{"compound": "rhombohedral BiLiO₃", "space_group": "R3̄", "system": "using the LiNbO₃ cell parameters", "method": "DFT (PBEsol)", "wavenumber of the lowest-lying optical phonon at the Brillouin zone centre (negative if imaginary) [1/cm]": 95.35}
{"compound": "rhombohedral SbAs", "space_group": "R3m", "method": "DFT (PBEsol)", "wavenumber of the lowest-lying optical phonon at the Brillouin zone centre (negative if imaginary) [1/cm]": 116.8}
{"compound": "tetragonal Ti₂YLuO₆", "space_group": "P4/mmm", "method": "MACE-MPA-0 (machine-learned potential)", "wavenumber of the lowest-lying optical phonon at the Brillouin zone centre (negative if imaginary) [1/cm]": -150.4}
{"compound": "tetragonal Ta₂LaNaO₆", "space_group": "P4/mmm", "method": "SevenNet-l3i5 (machine-learned potential)", "wavenumber of the lowest-lying optical phonon at the Brillouin zone centre (negative if imaginary) [1/cm]": 28.00}
{"compound": "tetragonal AgNaCl₂", "space_group": "P4/mmm", "system": "biaxially strained by +2.4% in the (110) plane, cell otherwise fixed", "method": "DFT (PBEsol)", "wavenumber of the lowest-lying optical phonon at the Brillouin zone centre (negative if imaginary) [1/cm]": 47.47, "mean electronic dielectric constant ε_∞": 3.899, "orientationally averaged refractive index in the long-wavelength limit": 1.974}
{"compound": "trigonal PbGeCO", "space_group": "P3m1", "method": "MACE-MPA-0+D3(BJ) (machine-learned potential)", "wavenumber of the lowest-lying optical phonon at the Brillouin zone centre (negative if imaginary) [1/cm]": 54.41}
{"compound": "hexagonal SnMgSc₂O₆", "space_group": "P6̄m2", "method": "MACE-MPA-0+D3(BJ) (machine-learned potential)", "wavenumber of the lowest-lying optical phonon at the Brillouin zone centre (negative if imaginary) [1/cm]": 69.76}
{"compound": "BaAlSn", "space_group": "P-6m2", "system": "on the lattice of BaAlGe", "method": "PET-MAD-S 1.6 (machine-learned potential)", "wavenumber of the lowest-lying optical phonon at the Brillouin zone centre (negative if imaginary) [1/cm]": -76.05}
{"compound": "PdCoNi6", "space_group": "R-3m", "method": "PET-OMat-S (machine-learned potential)", "wavenumber of the lowest-lying optical phonon at the Brillouin zone centre (negative if imaginary) [1/cm]": 63.33}
{"compound": "NbSe₂", "system": "two-dimensional crystal, +1.2% in-plane biaxial strain", "method": "DFT (PBEsol)", "wavenumber of the lowest-lying optical phonon at the Brillouin zone centre (negative if imaginary) [1/cm]": 127.6}
{"compound": "fluorite MgF2", "space_group": "Fm-3m", "system": "-1% uniaxial strain along [110]", "method": "PET-OMAD-S (machine-learned potential)", "wavenumber of the lowest-lying optical phonon at the Brillouin zone centre (negative if imaginary) [1/cm]": 239.4}
{"compound": "rhombohedral PtRh", "space_group": "R3̄m", "system": "-1.6% isotropic strain within the (0001) plane", "method": "PET-MAD-S 1.6 (machine-learned potential)", "wavenumber of the lowest-lying optical phonon at the Brillouin zone centre (negative if imaginary) [1/cm]": 124.0}